Simulation summary

Q: What does LAK on r2SCAN geometries give for an In atom (bonded to 6 O; 2.75 Å from the defect) at interstitial H (charge +1; as a hydroxyl; nearest metals Zn at 2.2 Å, Zn at 2.6 Å, In at 2.6 Å, In at 2.7 Å and In at 2.8 Å) in amorphous In-Ga-Zn oxide (In:Ga:Zn = 4:2:3) (remark: such values missed their lab check, which had only other elements; a learned potential made the glass)?
A: The ¹¹⁵In nuclear quadrupole coupling constant (C_Q) is -184 MHz.

Task: estimate the LAK on r2SCAN geometries result for an In atom (bonded to 5 O; 3.70 Å from the defect) at an O vacancy (charge +2; the missing O was bonded to 3 In; nearest metals In at 2.1 Å, In at 2.4 Å, In at 2.5 Å, Ga at 3.1 Å and Zn at 3.5 Å) in amorphous In-Ga-Zn oxide (In:Ga:Zn = 5:1:3) (remark: such values missed their lab check, which had only other elements; a learned potential made the glass).
Answer: ¹¹⁵In nuclear quadrupole coupling constant (C_Q) 84 MHz

Task: estimate the HSE06 on r2SCAN geometries result for an In atom (bonded to 6 O at 2.08 to 2.56 Å) in low-density amorphous structure of InGaZnO<sub>4</sub> at 5.53 grams per cubic centimetre (pristine, quenched model 5) (remark: such values missed their lab check, which had only other elements; a learned potential made the glass).
Answer: ¹¹⁵In nuclear quadrupole coupling constant (C_Q) -307 MHz

Q: What does r2SCAN give for an In atom (bonded to 6 O; 3.35 Å from the defect) at an O vacancy holding one H (charge -1; as H on metal; the missing O was bonded to 2 Ga and 1 Zn; nearest metals Zn at 1.9 Å, Ga at 2.0 Å, Ga at 2.7 Å, Ga at 3.2 Å and In at 3.4 Å) in a-InGaZnO (In:Ga:Zn = 1:3:2) (remark: such values missed their lab check, which had only other elements; a learned potential made the glass; metals trap two of the electrons, and in HSE06 such forms are almost never as stable as charge +1)?
A: The ¹¹⁵In nuclear quadrupole coupling constant (C_Q) is 355 MHz and the asymmetry parameter η of the electric field gradient tensor is 0.40.